## amorphous InZnO_x (In/Zn = 1/1), O atom (bonded to 2 In and 2 Zn; 2.90 Å from the defect) at interstitial H (charge +1; as a hydroxyl; nearest metals Zn at 2.5 Å, Zn at 2.5 Å, Zn at 2.5 Å, In at 2.7 Å and In at 2.8 Å)
r2SCAN results
remark: such values missed their lab check; a learned potential made the glass; includes a lasting rearrangement of the glass
electric quadrupole coupling constant C_Q of the O-17 nucleus: 1.55 MHz
quadrupole asymmetry parameter η: 0.88

## amorphous oxide with a metal composition of In:Ga:Zn = 4:1:1, O atom (bonded to 2 In and 1 Ga; to 3 In and 1 Ga without the defect; 2.66 Å from the defect) at an O vacancy with one H 3.6 Å away (charge -1; as H on metal; the missing O was bonded to 2 In, 1 Ga and 1 Zn; the metals nearest to the vacant site are Zn at 1.8 Å, In at 1.8 Å, Zn at 2.5 Å, In at 2.7 Å and In at 3.5 Å)
LAK on r²SCAN geometries results
remark: such values missed their lab check; a learned potential made the glass; it may ionize in a larger cell; metals trap two of the electrons, and in HSE06 such forms are almost never as stable as charge +1
electric quadrupole coupling constant C_Q of the O-17 nucleus: 3.40 MHz

## amorphous In2O3 (a-In2O3), O atom (bonded to 4 In; 3.89 Å from the defect) at interstitial H (charge -1; as H on metal; nearest metals In at 1.9 Å, In at 2.0 Å, In at 2.8 Å, In at 3.3 Å and In at 3.6 Å)
r2SCAN results
remark: such values missed their lab check; a learned potential made the glass; usually not the lowest form at this charge
electric quadrupole coupling constant C_Q of the O-17 nucleus: 3.01 MHz
quadrupole asymmetry parameter η: 0.60

## amorphous InGaZnO4, O atom (bonded to 1 In, 1 Ga and 1 Zn; 3.62 Å from the defect) at an O vacancy with one H 4.0 Å away (charge -1; as H on metal; the missing O was bonded to 1 In, 1 Ga and 1 Zn; the metals nearest to the vacant site are Ga at 1.4 Å, In at 1.7 Å, Zn at 2.2 Å, Zn at 3.3 Å and In at 3.5 Å)
HSE06 on r²SCAN geometries results
remark: such values missed their lab check; a learned potential made the glass; metals trap two of the electrons, and in HSE06 such forms are almost never as stable as charge +1
electric quadrupole coupling constant C_Q of the O-17 nucleus: 4.74 MHz